{"compound": "Yb₃B₅O₁₂", "space_group": "Pmna", "method": "HSE06", "theoretical smallest valence-to-conduction band separation at the same k-point [eV]": 4.44, "theoretical band gap with SOC [eV]": 4.28, "theoretical density [g/cm³]": 6.97, "signed distance to the hull of all other phases (positive above) [meV/atom]": 9}